Pd₂Si [P-62m, No. 189], isolated 0.9 nm thick (0001) slab, 5 atomic planes, Pd/Si termination top and bottom, bulk-truncated distance to the next Pd/Si layer 1.75 Å, 300 K, I ∥ [11-20]
functional: PBEsol + non-self-consistent spin-orbit coupling on rescaled r2SCAN geometries
remark: not checked against measurements
ballistic conductance per unit width at E − EF = -0.2 eV: 4.45 G₀/nm
ballistic conductance per unit width at E − EF = -0.1 eV: 3.39 G₀/nm
ballistic conductance per unit width at E − EF = +0.1 eV: 4.24 G₀/nm
ballistic conductance per unit width at E − EF = +0.2 eV: 4.28 G₀/nm

Si-terminated CaF2-type NiSi₂(111) with a single Cl atom adsorbed per surface supercell, cleavage plane chosen to leave the surface layer 0.78 Å above the adjacent (Ni) layer, 151 Å² in-plane cell
functional: r2SCAN
mean Si-Cl nearest-neighbour distance for bonds between added atoms and the substrate: 2.08 Å

gas-phase dissociative electron attachment e⁻ + GeH3Ph → GeH2Ph⁻ + H
functional: ωB97M-V//ωB97X-D3(BJ)
remark: not checked against measurements
0 K thermochemical threshold energy: 1.74 eV

trimethyl(pyrrolidino)silane adsorbed on β-Si3N4(0001) with 6.0 F and 6.0 NH per nm², coverage 0.67 per nm², intact
functional: r2SCAN+rVV10
remark: not checked against measurements
energy of adsorption, negative when adsorption is favorable: -0.58 eV

amorphous In-Ga-Zn oxide (In:Ga:Zn = 10:1:1), O atom (neighbours Ga at 1.88 Å (which has 3 O), In at 2.10 Å (5 O), In at 2.14 Å (5 O); 2.59 Å from the defect) at an O vacancy holding one H (charge -1; as H on metal; the missing O was bonded to 3 In; nearest metals Ga at 1.6 Å, In at 2.1 Å, In at 2.1 Å, In at 2.2 Å and In at 3.9 Å)
functional: r2SCAN
remark: such values missed their lab check; a learned potential made the glass; it may ionize in a larger cell; metals trap two of the electrons, and in HSE06 such forms are almost never as stable as charge +1
¹⁷O quadrupolar coupling constant C_Q: 4.71 MHz
asymmetry ηQ of the quadrupole coupling tensor: 0.82

CoSi [P2₁3, No. 198], isolated 2.41 nm thick (100) slab, 44 atomic layers, both surfaces Co/Si-terminated and cut 0.87 Å above the next Co/Si plane, T = 300 K, transport along the higher-conductivity in-plane <100> direction, projected onto atomic spheres
functional: r2SCAN
remark: magnetic here, unlike the bulk, perhaps spuriously; functionals differ widely on its moments
relative contribution of atomic layer 19 from the top (silicon) to the ballistic conductance: 0.1 %
relative contribution of atomic layer 20 from the top (cobalt) to the ballistic conductance: 1.7 %
relative contribution of atomic layer 21 from the top (cobalt) to the ballistic conductance: 2.1 %
relative contribution of atomic layer 22 from the top (silicon) to the ballistic conductance: 0.1 %
relative contribution of atomic layer 23 from the top (silicon) to the ballistic conductance: 0.1 %
relative contribution of atomic layer 24 from the top (cobalt) to the ballistic conductance: 2.1 %

gaseous Zr(MeCp)(OMe), name: methoxo(methylcyclopentadienyl)zirconium
functional: binary-encounter-Bethe (BEB) theory on Hartree-Fock orbitals with an ωB97M-V threshold
remark: not checked against measurements; Hartree-Fock's electronic state may differ from DFT's
Maxwellian electron-impact ionization rate coefficient at Te = 2 eV: 2.7e-15 m³/s
Maxwellian electron-impact ionization rate coefficient at Te = 3 eV: 1.1e-14 m³/s
Maxwellian electron-impact ionization rate coefficient at Te = 5 eV: 4.7e-14 m³/s
Maxwellian electron-impact ionization rate coefficient at Te = 10 eV: 1.9e-13 m³/s

the gas-phase protolysis WCl5 + N2H4 → W(NH2NH)Cl4 + HCl
functional: PW6B95-D3(BJ)//ωB97X-D3(BJ)
remark: the same calculation in ωB97M-V missed its lab check on activation energies; a lower saddle may exist; a far lower saddle may exist; strong spin-orbit coupling is left out
transition-state enthalpy at 298 K (relative to the separated reactants, doublet path, step 2 of 2): -44.9 kJ/mol

gas-phase DEA reaction IrFCl + e⁻ → IrF⁻ + Cl
functional: PBE0-D3(BJ)//ωB97X-D3(BJ)
remark: not checked against measurements
0 K thermochemical threshold energy: 2.42 eV

solid Y2(C4H14NSi2)6 (C4H14NSi2 has SMILES C[SiH](C)[N-][SiH](C)C), molecular crystal, space group P-1, Z = 2 in the primitive cell
functional: r2SCAN+rVV10//rev-vdW-DF2
remark: the same calculation in rev-vdW-DF2 missed its lab check on differences between like compounds; melting and decomposition are ignored
common logarithm of the equilibrium vapor pressure in Pa at 25 °C: -6.4
common logarithm of the equilibrium vapor pressure in Pa at 100 °C: -0.6
common logarithm of the equilibrium vapor pressure in Pa at 150 °C: 2.1
common logarithm of the equilibrium vapor pressure in Pa at 200 °C: 4.3
T_sub(P_vap = 1 Torr): 423 K

Ru substituting for Al at the Σ3 (111)[1-10] symmetric tilt grain boundary in CsCl-type RuAl, one antisite atom per 0.62 nm²
functional: PBEsol
remark: not checked against measurements
segregation energy at the most stable site, relative to a substitutional site in bulk RuAl (negative = favorable segregation): -0.65 eV

one Mo adatom on 0.25 ML Cl/Ru(0001)
functional: r2SCAN+rVV10
remark: it has partly or wholly broken a bond of the surface; probably depends on the cell's size; the slab's magnetism may be an artefact; the added element's arrangement is assumed
shortest adatom–Ru bond length at the saddle point of the hop with the lowest activation energy: 2.23 Å
elevation above the unadsorbed surface's outermost atom at the activated state of the easiest hop: -0.12 Å
net atomic charge from Bader analysis at the saddle of the easiest hop: 1.00 e
size of the adatom's Hirshfeld spin moment at the activated state of the easiest hop: 0.00 Bohr magnetons

GaN, interstitial hydrogen atom, lowest-energy structure taken separately for each charge
functional: r2SCAN
remark: not checked against measurements
lowest of the three principal elastic dipole components, charge +1, Fermi level pinned to the VBM (positive = lattice dilation): 8.3 eV
median eigenvalue of Pij for q = +1 and EF = Ev (positive = lattice expansion): 8.3 eV
most positive principal value of the elastic dipole tensor for charge state +1, Fermi level pinned at the VBM (positive for an expansive defect): 9.6 eV

Si(100)-(2×1), with one H on each dimer atom, reaction Si-H* + HfCl4 → Si-Cl* + HfHCl3, 1.18 nm² cell
functional: optB88-vdW//r2SCAN+rVV10
remark: r2SCAN+rVV10 missed its lab check on barriers
activation barrier from the adsorbed state: 1.16 eV
energy of the transition state with respect to the separated reactants: 0.59 eV

anatase TiO2 with 1 Si for Ti in 8 formula units, (001) film at 0% biaxial strain, space group P-42m
functional: DD-PBE0 on r2SCAN+rVV10 geometries
remark: not checked against measurements
calculated energy gap: 3.23 eV

the gas-phase reaction Mn(nacnac)2 → Mn(nacnac) + nacnac, nacnac: N,N'-dimethyl-2,4-pentanediiminato
functional: a collision-limit estimate on PBE0-D3(BJ)
remark: not checked against measurements
common logarithm of an upper bound on the high-pressure-limit rate constant in s⁻¹ at 200 °C: -23.1
common logarithm of an upper bound on the high-pressure-limit rate constant in s⁻¹ at 300 °C: -15.4
common logarithm of an upper bound on the high-pressure-limit rate constant in s⁻¹ at 400 °C: -10.0

reaction Ru(Me-amd)2(CO)2(g) + 1/2 Si2H6(g) → RuSi(s) + 2 CH3NCCH2(g) + 2 HCN(g) + 2 CO(g) + 9/2 H2(g), Me-amd: N,N'-dimethylacetamidinate
functional: CCSD(T) with measured sublimation enthalpies and rev-vdW-DF2's formation energy of the solid
ΔH_298K for the reaction: 5.52 eV

Si-terminated bare CoSi₂(111) surface (outermost trilayer Si-Co-Si), Ta atom (bonded to 5 Cl, and to Co and 3 Si of the surface) of intact adsorbed TaCl5, surface concentration Γ = 0.91 nm⁻²
functional: r2SCAN ΔSCF on r2SCAN+rVV10 geometries
remark: its lab check passed, but had no case like this; its calibration, in a metal, may not carry over; at best metastable, as a reacted form is lower; less sure for a transition metal in a compound
Fermi-referenced Ta 4f7/2 XPS binding energy calibrated to a single measured peak: 24.78 eV

Cu(CF3C(O)CC(CF3)O)(hfac) adsorbed on Al-terminated θ-CuAl2(001), hfac: hexafluoroacetylacetonate
functional: rev-vdW-DF2
longest C-C bond length in the adsorbate: 1.53 Å
longest C-F bond length in the adsorbate: 1.38 Å
Cu–C bond length in the adsorbate: 2.02 Å

an O vacancy in amorphous Ga-Zn oxide (Ga:Zn = 1:1), 162-atom sample no. 2
functional: r2SCAN + transition-state theory
remark: a learned potential made the glass; not checked against measurements; corrected for the glass's own relaxation
activation energy of the defect's diffusivity at charge +2, 100 to 400 °C: 1.64 eV
lg(D0 / cm² s⁻¹), charge state +2, Arrhenius fit over 100–400 °C: -2.3

gaseous Si(CH2Ph)(OMe)3, name: (benzyl)trimethoxysilane
functional: B2GP-PLYP-D3(BJ)//ωB97X-D3(BJ)
remark: not checked against measurements
vertical ionization energy: 8.58 eV
adiabatic IE: 8.02 eV

bare, unpassivated (110) NiAl, C atom (bonded to 3 H and N; one of 4 alike) of intact adsorbed SiMe2(NMe2)2, surface concentration Γ = 1.08 nm⁻²
functional: r2SCAN on r2SCAN+rVV10 geometries
remark: the hole is probably overscreened in this small cell
C Bader charge (core-hole state, incl. hole charge): -0.82 e
extra electrons in the adsorbate's Bader volumes with the core hole relative to the ground state (overestimate of charge transfer): 0.40

a shorted capacitor of polar (Pca21) ZrO2 (111) between Ir(111) electrodes, 6 cation planes thick, fcc Ir strained to fit the film, abrupt single-domain model, polarization counted from cubic fluorite, planes counted from the interface that the polarization points away from
functional: r2SCAN+rVV10
remark: not checked against measurements
out-of-plane polar cation–anion displacement δz in cation plane 1: 0.15 Å
out-of-plane polar cation–anion displacement δz in cation plane 2: 0.19 Å
out-of-plane polar cation–anion displacement δz in cation plane 3: 0.18 Å
out-of-plane polar cation–anion displacement δz in cation plane 4: 0.18 Å
out-of-plane polar cation–anion displacement δz in cation plane 5: 0.18 Å
out-of-plane polar cation–anion displacement δz in cation plane 6: 0.24 Å

O-site N dopant in low-density a-InGaZnO₄ (4.75 g/cc), where the host O had one 1.84 Å bond to Ga and two bonds to In of 2.04 and 2.11 Å
functional: r2SCAN
remark: a learned potential made the glass; not checked against measurements, and a related check on crystals missed; one site in one model
(-1/+1) defect level above the top of the valence band: 0.41 eV

antiparallel bilayer of HfS2 on GaS midway between AbbA BaC and AbbA CbA stacking, atomic planes listed from the bottom, A/B/C for anions, layers strained to share one in-plane unit cell
functional: HSE06-D3(BJ) on r2SCAN+rVV10 geometries
remark: not checked against measurements
electrostatic potential offset between vacuum plateaus (top minus bottom): -12.8 mV

electron-induced dipolar dissociation of gaseous HfOBr into Br⁻ and HfO⁺
functional: ωB97M-V//ωB97X-D3(BJ)
remark: not checked against measurements
0 K thermochemical threshold energy: 8.18 eV

a-In–Ga–Zn–O with cation ratio In:Ga:Zn = 1:3:2, Zn atom (neighbours O at 1.92, 1.96 and 1.98 Å; H at 1.76 Å; nearest metal Ga at 2.96 Å; 1.76 Å from the defect) at interstitial H (charge -1; as H on metal; nearest metals Zn at 1.8 Å, In at 1.8 Å, Ga at 2.6 Å, Zn at 2.9 Å and Zn at 3.0 Å)
functional: HSE06 on r2SCAN geometries
remark: such values missed their lab check; a learned potential made the glass; usually not the lowest form at this charge
⁶⁷Zn quadrupole coupling constant (C_Q): 29.3 MHz
asymmetry ηQ of the quadrupole coupling tensor: 0.61

clean Rh(111) surface, surface Rh atom (bonded to 9 Rh, and to C of the adsorbate; 0.1 Å above the adsorbate-free surface's top heavy atom) beside intact adsorbed CF3, surface concentration Γ = 1.01 nm⁻²
functional: PBEsol ΔSCF on r2SCAN+rVV10 geometries
remark: its lab check passed, but had no case like this
Fermi-referenced Rh 3d5/2 XPS binding energy calibrated to a single measured peak: 307.18 eV
Rh 3d5/2 binding energy shift relative to the substrate peak: -0.04 eV

amorphous Ga-Zn oxide (Ga:Zn = 1:5), O atom (bonded to 4 Zn; 2.87 Å from the defect) (the higher in coupling of 2 such) at an O vacancy holding two H (charge +2; as one H on metal and a hydroxyl; the missing O was bonded to 2 Ga and 1 Zn; nearest metals Ga at 1.4 Å, Zn at 1.9 Å, Ga at 2.3 Å, Zn at 3.6 Å and Zn at 3.6 Å)
functional: r2SCAN
remark: such values missed their lab check; a learned potential made the glass; includes a lasting rearrangement of the glass
¹⁷O quadrupolar coupling constant C_Q: 1.74 MHz
asymmetry ηQ of the quadrupole coupling tensor: 0.46

gas-phase ion-pair formation e⁻ + Ni(MeCp)(OH) → Ni(OH)⁺ + MeCp⁻ + e⁻
functional: r2SCAN-D4//ωB97X-D3(BJ)
remark: not checked against measurements
0 K thermochemical threshold energy: 10.42 eV

adsorbed SiH₃SiH₂ on the silicon-terminated (111) surface of C54-phase TiSi₂ already bearing 17.6 titanium adatoms per square nanometer, slab area 1.36 × 10⁻¹⁴ cm² per cell
functional: rev-vdW-DF2
remark: an adsorbate has partly split
adsorbate net charge from Bader charge analysis: -1.78 e
Δφ on adsorption: 0.53 eV
highest unscaled harmonic adsorbate frequency ω_max: 2065 cm-1

SnBr + Br⁺ + 2e⁻ channel in the electron ionization of gas-phase SnBr₂
functional: ωB97M-V//ωB97X-D3(BJ)
remark: not checked against measurements
0 K thermochemical threshold energy: 14.95 eV